Simulation summary

hydroxyl-covered (0001) face of alpha-Al2O3 bearing 15.3 bridged OH groups per square nanometre, O atom (in CH3AlClO3; bonded to 2 O) of the adsorbed product of the step O-AlMeCl* + O3 → O-AlCl(CH2-OOOH)* (earlier: AlMe2Cl monomer binds at O-H and loses Me as CH4), surface concentration Γ = 0.73 nm⁻² by r2SCAN+rVV10 (remark: the product may have lower forms) → min. O-O bond distance 1.42 Å, longest O–O bond length 1.44 Å, vertical position with respect to the top non-H surface atom prior to adsorption 3.4 Å